Calculated properties

Au2CuSn4 in C2/m; PBEsol; density of states within about 0.2 eV of the Fermi level 0.332 states/eV per atom; shear modulus (Hill average) 26.67 GPa; Young's modulus (Hill average) 71.79 GPa; Poisson's ratio (Hill average) 0.346; longitudinal speed of sound in a polycrystal 3.359 km/s; transverse speed of sound in a polycrystal 1.631 km/s